SrGa4 in I4/mmm / DFT (r2SCAN) / density of states within about 0.2 eV of the Fermi level 0.186 states/eV per atom
Al4PN3 in R3m, No. 160 / DFT (LDA) / density of states within about 0.2 eV of the Fermi level 0.109 states/eV per atom
TiTc in Pm-3m, No. 221 / DFT (LDA) / density of states within about 0.2 eV of the Fermi level 0.790 states/eV per atom / mean Fermi velocity 6.303 10⁵ m/s / shear modulus (Hill average) 87.18 GPa / Young's modulus (Hill average) 232.8 GPa / elastic constant C11 405.1 GPa / elastic constant C12 150.6 GPa
RhCuAl2 in P3m1, No. 156 / optB88-vdW (remark: doubtful) / density of states within about 0.2 eV of the Fermi level 0.475 states/eV per atom